Q: What does DFT (r2SCAN) give for Sc2OsZn [P4/mmm]?
A: The quadrupole coupling size (Os) is 382 MHz and the highest NQR line (Os) is 191 MHz.

Task: estimate the DFT (r2SCAN) result for LaIr2Si2 [I4/mmm].
Answer: quadrupole coupling size (Ir) 143 MHz and highest NQR line (Ir) 71.7 MHz

Q: What does DFT (r2SCAN) give for Sr2IrO4 [I4/mmm]?
A: The quadrupole coupling size (Ir) is 207 MHz and the highest NQR line (Ir) is 104 MHz.

Task: estimate the r2SCAN+rVV10 result for mercury(II) iodide nitrate (Hg(NO₃)I) [Pnma].
Answer: quadrupole coupling size (N) 0.111 MHz and highest NQR line (N) 0.091 MHz

Task: estimate the DFT (r2SCAN) result for LaHfNbIr₂ intermetallic [I-4m2].
Answer: quadrupole coupling size (Hf) 2232 MHz and highest NQR line (Hf) 478 MHz

Task: estimate the DFT (r2SCAN) result for bismuth gold oxide (BiAuO₃) [Pbcm].
Answer: quadrupole coupling size (Au) 259 MHz and highest NQR line (Au) 130 MHz

Task: estimate the DFT (r2SCAN) result for La₂Y₃Sc intermetallic [C2/c].
Answer: quadrupole coupling size (Sc) 3.46 MHz and highest NQR line (Sc) 0.701 MHz

Q: What does DFT (r2SCAN) give for MgVIr₂ intermetallic [P4/mmm]?
A: The quadrupole coupling size (V) is 0.060 MHz, the field gradient Vzz (Ir) is 19.4 ×10²¹ V/m², the field gradient's asymmetry (Ir) is 0.00, the quadrupole coupling size (Ir) is 383 MHz and the highest NQR line (Ir) is 191 MHz.